When Zr on 1L 1T-SnS₂ (one adsorbed atom) is calculated with rev-vdW-DF2 (remark: the same calculation in r2SCAN+rVV10 missed its lab check on barriers), the hopping diffusion barrier E_hop along the lowest-barrier direction is 0.907 eV.
We ran HSE06 ΔSCF on r2SCAN geometries on the (Al_Zn + Li_Zn) complex in zinc-blende ZnSe [F4̄3m, No. 216] (charge 0, atom: Li with 4 Se at 2.46 to 2.51 Å, part of the defect) (remark: such values missed their lab check, which had only other elements) and found that its Li 1s core-level binding energy shift relative to substitutional Li on the Zn site in charge state -1 is 0.43 eV.
We ran RPBE//rev-vdW-DF2 on the reaction CoCp(CO)2* → Co(cyclo[CCHCHCHCH])(CO)2* + H* on Si-terminated CoSi2(111) precovered with 5.4 CH3 per nm² (in-plane cell area 1.49 nm²) (remark: the surface itself rearranges; it binds differently on the clean surface) and found that its transition-state energy relative to that on the clean surface, both referenced to the gas phase is 0.62 eV.
We ran r²SCAN on an O atom (bonded to 1 In, 1 Ga and 1 Zn; 3.84 Å from the defect) at interstitial H (charge +1; as a hydroxyl; nearest metals Zn at 2.4 Å, Ga at 2.7 Å, Zn at 2.8 Å, Ga at 2.8 Å and Zn at 2.9 Å) in amorphous InGaZnO4 of low density (5.53 g/cm³) (remark: not checked against measurements; a learned potential made the glass; without the cell's charged background, about 0.2 eV higher per unit of positive charge; with the core hole its sign may differ) and found that its O 1s BE shift (initial state only) vs. mean O BE of the defect-free film is 0.19 eV and its O 1s binding energy shift in the initial-state approximation, relative to the same atom without the defect is 0.03 eV.
We ran r2SCAN+rVV10 on the reaction O-SiHCl2* + OH → O-SiCl2(OH)* + H (ligand's substitution by a radical; following O-H* + SiHCl3 → O-SiHCl2* + HCl; the grafted Si is bonded to one O of the surface) on (101) face of α-cristobalite (SiO₂) bearing 4.9 single silanols (≡Si–OH) per square nanometre (in-plane supercell area of 1.63 nm²) and found that its d_Si–O (newly formed bond, final state) is 1.62 Å.
We ran r2SCAN on HSE06 geometries on Cr on Ga's site in zinc-blende GaAs [F-43m] (charge -1, spin 2, about Cs symmetry) and found that its integrated spin density summed over all As sites is -0.06 electrons, its integrated spin density summed over all Cr sites is 3.85 electrons and its integrated spin density summed over all Ga sites is 0.21 electrons.
When the GaH₂⁻-forming DEA pathway of gaseous GaH₂(hmds), e⁻ + GaH₂(hmds) → GaH₂⁻ + hmds (hmds: bis(trimethylsilyl)amido) is calculated with ωB97M-V//ωB97X-D3(BJ) (remark: not checked against measurements), the 0 K thermochemical limit for the reaction is 2.92 eV.
When an O atom (of a hydroxyl; neighbours Ga at 1.85 Å (which has 5 O), Ga at 2.01 Å (6 O); H at 1.003 Å; 1.0 Å from the defect) at interstitial H (charge -1; as a hydroxyl; nearest metals Ga at 2.4 Å, Ga at 2.5 Å, Ga at 2.7 Å, Ga at 3.3 Å and Ga at 3.3 Å) in amorphous Ga2O3 is calculated with r²SCAN (remark: such values missed their lab check; a learned potential made the glass; metals trap two of the electrons; includes a lasting rearrangement of the glass; the sign means little, as η is near 1), the nuclear quadrupole coupling constant C_Q of ¹⁷O is 5.27 MHz and the electric field gradient asymmetry parameter is 0.90.
We ran rev-vdW-DF2 on an ordered monolayer of the sulfonic acid C4H10O3S (R-SO3H → RSO3* + ½ H2, R = butyl) on bare Cu(100) surface (2-molecule cell, 4.51 molecules/nm²) and found that its number of tail bonds in the gauche conformation is 0 per cell, its mean count of surface attachment bonds is 3 per molecule and its avg. bond length, adsorbate O to substrate Cu is 2.10 Å.
We ran r2SCAN + one-dimensional multiphonon theory with HSE06 coupling on Nᵢ in ZrHfO₄ [Pc, No. 7] (M_tot = 0 μ_B at q = +3, M_tot = 1 μ_B at q = +2, metastable state at q = +3) (remark: a lower electronic state was found; the host also self-traps holes; such values missed their lab check badly, and real capture can be far faster) and found that its hole capture cross section by direct multiphonon emission at 300 K for the defect in charge state +2 is 9.8e-21 cm².
When Ti on Hf's site next to interstitial H in monoclinic HfO2 [P21/c] (net spin 1 μB at charge 0 and 0 μB at charge -1, in a metastable form at charge 0) is calculated with r²SCAN (remark: one charge is never the lowest (negative U); this method missed its lab check), the acceptor ionization energy (0/-) is 3.19 eV and the charge-state transition level (0/-) under the CBM is 1.39 eV.
When a Zn atom (bonded to 4 O; 3.65 Å from the defect) at an O vacancy (charge 0; the missing O was bonded to 4 In; nearest metals In at 1.4 Å, In at 2.0 Å, In at 2.4 Å, In at 2.5 Å and Zn at 3.3 Å) in amorphous indium-zinc oxide (1:1 In:Zn) is calculated with r²SCAN (remark: such values missed their lab check; a learned potential made the glass), the electric quadrupole interaction constant C_Q(⁶⁷Zn) is -21.0 MHz and the electric field gradient asymmetry parameter is 0.18.
When the wet-chemical step in which aqueous OH⁻ breaks the Si-Cl bond on post-halogen-etch silicon (modeled as the cluster Si(SiH₃)₃-Cl) (1 M etchant, +3 explicit H2O, direct reaction, no adduct formed) is calculated with PBE0-D3(BJ)/SMD//B3LYP-D4 (remark: this method missed its lab check), the Gibbs free energy of activation ΔG‡ at 25 °C for the greatest climb from the reactants or any previously reached minimum is 38.6 kJ mol⁻¹ and the log10 of the per-bond transition state theory rate in s⁻¹ at 25 °C in 1 M etchant is 6.0.
We ran HSE on Cu_Bi in rhombohedral Bi₂Se₃ [R3̄m, No. 166] (remark: a further charge may be stable; this method missed its lab check) and found that its most positive thermodynamically stable charge state is 0.00 e and its minimum stable charge q_min is -2 e.
We ran HSE06 on r2SCAN geometries on an O atom (bonded to 3 In and 1 Zn at 1.98 to 2.37 Å) in amorphous indium gallium zinc oxide with an atomic ratio of In:Ga:Zn = 4:1:1 (pristine structure from quench run 5) (remark: such values missed their lab check; a learned potential made the glass) and found that its nuclear quadrupole coupling constant C_Q of ¹⁷O is 1.56 MHz.
When the recoil ejection of H from the surface of Si0.5Ge0.5(100), with OH on each dimer's Si and H on its Ge, on alternate sides of the row (kick along the outward normal to the H atom, which has 1 H-Ge bond to the surface and lies 0.64 Å below the highest atom, 1.22 nm² cell at 0 K) is calculated with r2SCAN molecular dynamics (remark: not checked against measurements; from the kinematics of one elastic head-on hit from behind, so not a sputtering threshold), the incident He ion energy E_i at which T_max reaches the recoil threshold is 5.03 eV, the incident Ne ion energy E_i at which T_max reaches the recoil threshold is 17.8 eV, the incident Ar ion energy E_i at which T_max reaches the recoil threshold is 33.7 eV, the incident Kr ion energy E_i at which T_max reaches the recoil threshold is 68.8 eV, the incident Xe ion energy E_i at which T_max reaches the recoil threshold is 107 eV and the electron beam energy at the knock-on threshold is 1.48 keV.
When the recoil ejection of H from the surface of hydroxylated anatase TiO2(001), with 4.7 terminal OH per nm² (kick along the outward normal to the H atom, which has 1 H-O bond to the surface and is outermost, 1.28 nm² cell at 0 K, one trajectory after a recoil of 5.955 eV) is calculated with r2SCAN molecular dynamics, the strongest attractive force pulling the hydrogen atom back towards the surface is 5.62 eV/Å, the outward normal displacement of H at peak force is 0.53 Å, the off-normal flight angle at the point of H escape is 53 deg, the E_kin,∥(H) on clearing the surface is 0.31 eV, the kinetic energy in the slab upon escape of the hydrogen atom is 0.10 eV and the maximum slab-atom displacement d_max as the H clears the surface is 0.26 Å.
When Ptᵢ in α-quartz GeO₂ [P3₁21, No. 152] is calculated with G₀W₀@r2SCAN + r2SCAN relaxation energies (remark: a lower state may be missing; spin-orbit coupling matters here, and is left out; less sure for a partly filled d or f shell; a charge may not be stable; the host's gap may be too narrow; not converged with the cell's size; not checked against measurements), the charge-state transition level (+/0) referenced to the VBM is 3.52 eV.
When a single NH₃ molecule on freestanding single-layer 1H-MoS₂ with a V_MoS6 vacancy complex (one Mo and all six neighbouring S removed) (chemisorbed) is calculated with r2SCAN+rVV10 (remark: one such state, which may not be the lowest), the r_max(N–H) of the molecule is 1.035 Å, the maximum displacement magnitude u_max among sheet atoms is 0.19 Å, the total magnetic moment μ_tot (spin contribution) is 2 Bohr magnetons, the magnitude of the largest atomic moment opposing the main one, in its PAW sphere is 0.28 Bohr magnetons and the m_max in the PAW sphere is 0.77 Bohr magnetons.
When decomposition of adsorbed CHCHCCH(O)CH₂CHCC to adsorbed CHCHCCHO and adsorbed CH₂CHCC on the Rh(100) surface is calculated with RPBE//rev-vdW-DF2 (remark: not checked against measurements), the surface reaction energy ΔE, each adsorbate in its own cell is -0.79 eV.
We ran HSE on C on O's site next to C on O's site in alpha-Al2O3 [R-3c] (charge +1, spin 1/2, about C1 symmetry, nucleus: Al with 5 O at 1.86 to 1.98 Å and 1 C at 2.04 Å, 2.04 Å from the atom with the most spin) and found that its N↑ − N↓ in the atom's Voronoi cell is 0.033 electrons, its atomic s spin population ρ_s (PAW sphere) is 0.008 electrons, its integrated p spin density inside the atomic PAW sphere is 0.011 electrons and its atomic d spin population ρ_d (PAW sphere) is 0.005 electrons.
We ran r2SCAN-D4//ωB97X-D3(BJ) on the gas-phase dissociation Y(allyl)3 → Y(allyl)2 + allyl (remark: not checked against measurements) and found that its bond dissociation energy at 0 K is 2.97 eV.
We ran HSE on P on Si's site next to Y on Hf's site in HfSiO4 [I41/amd] (charge +1, spin 1/2, about Cs symmetry, nucleus: Hf with 8 O at 2.05 to 2.27 Å, 2.25 Å from the atom with the most spin) (remark: the isotropic part lacks core polarization) and found that its A_iso(¹⁷⁷Hf) is -11.0 MHz and its dipolar ¹⁷⁷Hf hyperfine coupling constant T (A∥ = a_iso + 2T) is -0.55 MHz.
We ran RPBE on diffusion of the interstitial Cu along the Σ17 (410)[001] symmetric tilt grain boundary in rock-salt TiN (remark: not checked against measurements) and found that its ΔE_m ([001]) is 0.43 eV.
We ran ωB97M-V/SMD//B3LYP-D4 on the SiF₃-NHSiH₃ cluster model of silicon nitride at the third transition state of H₂SO₄-mediated Si–N bond hydrolysis in water (3 further explicit waters, etchant at 1 mol/L, its parts already together, associative path; at this point: Si-O forms and H transfer) and found that its WBI(Si–N_leaving) is 0.47, its IAO-derived charge of the silicon center is 2.00 e, its net atomic charge of the leaving N from IAO population analysis is -0.94 e and its Wiberg index for the partially formed Si-O bond is 0.05.
When the gas-phase ligand exchange TaCl5 + Ga(CH3)3 → Ta(CH3)Cl4 + Ga(CH3)2Cl is calculated with PW6B95-D3(BJ)//ωB97X-D3(BJ) (remark: not checked against measurements), the TS enthalpy at 298 K relative to separated reactants (singlet pathway, step 1 of 2) is -21.4 kJ mol⁻¹.
When a surface Ag atom (bonded to 9 Ag, and to C of the adsorbate; 0.2 Å above the adsorbate-free surface's top heavy atom) beside the adsorbed product of the step AlMe3 → AlMe2* + Me* on bare Ag(111) (coverage 0.87 per nm²) is calculated with r2SCAN ΔSCF on r2SCAN+rVV10 geometries (remark: its lab check passed, but had no case like this; the product may have lower forms), the Ag 3d5/2 core-level binding energy relative to E_F (calibrated against one experimental peak) is 368.11 eV, the Ag 3d5/2 CLS relative to the substrate component is -0.20 eV, the initial-state Ag 3d5/2 chemical shift referenced to the substrate signal is 0.04 eV and the final-state term of ΔE_B(Ag 3d5/2) relative to the substrate peak is -0.24 eV.
We ran DD-PBE0 on r2SCAN geometries on an extra Ru atom in amorphous Sc2O3 (Fermi level at mid-gap) (remark: not checked against measurements; a learned potential made the glass) and found that its equilibrium charge state is 2 e.
We ran PBEsol on HSE06 geometries on Al on B's site next to Be on B's site in h-BN [P63/mmc] (at the measured lattice, charge 0, spin 1/2, about C1 symmetry, nucleus: N with 2 B at 1.41 Å and 1 Be at 1.55 Å, 2.55 Å from the atom with the most spin) and found that its a_iso(¹⁴N) is 6.74 MHz, its ¹⁴N anisotropic hyperfine constant b (A∥ = a + 2b) is 4.52 MHz, its quadrupolar coupling constant C_Q for nitrogen-14 is -1.69 MHz and its N↑ − N↓ in the atom's Voronoi cell is 0.081 electrons.
When a Si vacancy near the interface of Al2O3 on Si(001) (8.6 Å into the Si from interface 1, the upper (001) face of Si against Al2O3, at a site bonded to 4 Si) is calculated with HSE (remark: one site in one model; shallow levels aren't counted; a nearby site is lower; a lower state of another sort isn't counted; the defect moves or rebonds away from this site), the stable charge state at the Si VBM is 1 e and the equilibrium defect charge for the Fermi level at E_C of Si is -2 e.
We ran DD-PBE0 on HSE06 geometries on the (Mg_Al + V_N) complex in wurtzite AlN (charge -1, spin 1/2, about Cs symmetry, nucleus: Al with 4 N at 1.88 to 1.89 Å, 3.04 Å from the atom with the most spin) (remark: the sign means little, as η is near 1) and found that its ²⁷Al nuclear quadrupole coupling constant (NQCC) is -0.82 MHz.
When the reaction AlH(CH3)2* → Al(CH3)2* + H* on Al-terminated γ-TiAl(110) precovered with 17.5 F per nm² (in-plane cell area 1.37 nm²) is calculated with rev-vdW-DF2 (remark: this method missed its lab check on clean surfaces' barriers; the layer has a lower arrangement that the search missed; the barrier may be too high, as the path starts above the reactants' lowest state; the surface itself rearranges; the layer rearranges into a higher form than its reference, and a lower one may exist; the search may have missed a lower arrangement of the layer; may include a further rebuilding of the surface; it binds differently on the clean surface), the transition-state energy relative to that on the clean surface, both referenced to the gas phase is 1.43 eV.